Calculated properties

Crystal  Space group  System  Theory  Result
tetragonal RhMnHf2  P4/mmm, No. 123  -  r²SCAN  density of states within about 0.2 eV of the Fermi energy 0.257 states/eV per atom; average v_F 4.405 10⁵ m/s
cubic SnMn  P2_13, No. 198  -  r²SCAN  density of states within about 0.2 eV of the Fermi energy 0.710 states/eV per atom; DOS spin polarization near E_F -42.89 %; largest atomic spin magnetic moment 3.858 μB
orthorhombic Mo3Nb2Ti  Cmm2, No. 35  under biaxial strain of +3.6% in the (100) plane  r²SCAN  density of states within about 0.2 eV of the Fermi energy 1.024 states/eV per atom; elastic strain energy 40.47 meV per atom; ⟨σ_∥⟩ (tension positive) 10.28 GPa
trigonal MoRbTeO6  P312, No. 149  uniaxial strain ∥ [0001]: +0.5%  r²SCAN  density of states within about 0.2 eV of the Fermi energy 0.207 states/eV per atom